Computed values

compound & case & theory & remark & result \\
\hline
BH$_3$ adsorbed on Si(100)-(2×1) with one OH and one H per dimer, all OH on the same side of the row & molecular adsorption, coverage 0.85 nm⁻² & rev-vdW-DF2//r²SCAN+rVV10 & not checked against measurements; counts from the monomer, though the vapour can be largely dimers & adsorbate binding energy E$_b$ (more negative = stronger binding) -1.13 eV \\
RuCp2 adsorbed on α-cristobalite SiO2(101) with 4.9 Si-CH3 per nm² & molecular adsorption, coverage 0.61 nm⁻² & RPBE-D3//r²SCAN+rVV10 & not checked against measurements & adsorbate binding energy E$_b$ (more negative = stronger binding) -0.55 eV \\
SiH3(NMe2) adsorbed on aminated monoclinic HfO2(001), with 3.8 bridging NH2 and 3.8 bridging OH per nm² & molecular adsorption, coverage 0.95 nm⁻² & ωB97M-V//r²SCAN+rVV10 & not checked against measurements; the surface is metastable, as it has a lower form & adsorbate binding energy E$_b$ (more negative = stronger binding) -0.63 eV \\
atomic F adsorbed on amorphous Al2O3 with 7.2 F per nm² & surface concentration 0.90E14 cm-2 & r²SCAN+rVV10 & not checked against measurements; one small patch, and a learned potential made the glass; the surface is metastable, as it has a lower form; a bond of the surface opens & adsorbate binding energy E$_b$ (more negative = stronger binding) -2.62 eV; E$_{ad}$ referenced to 0.5 F$_2$ -1.76 eV \\